Computed values

formula	symmetry	case	functional	strongest IR peak position (98–140 cm⁻¹) [cm-1]	I_IR of the most intense line in the range 98–140 cm⁻¹ [km/mol per formula unit]	ΣI_IR/V (98–140 cm⁻¹) [km/mol per Å³]	fraction of the full-spectrum IR intensity in the strongest line between 98 and 140 cm⁻¹ [%]	highest zone-centre vibrational wavenumber excluding the longitudinal-optical (LO) shift [cm-1]
Li₅Cu₃Ti₄O₁₂	C2/m	window: 98 140	r2SCAN+U	108	37	0.16	0.00	758